monoclinic Au<sub>2</sub>Ag<sub>2</sub>As<sub>3</sub>PO<sub>8</sub> [Pm, No. 6] was studied in OFR2 (remark: doubtful: it includes the strain energy of another functional's geometry), where its energy of mixing from AgAuP2O4 and AgAuAs2O4 in the Pm structure equals 5.302 meV/atom.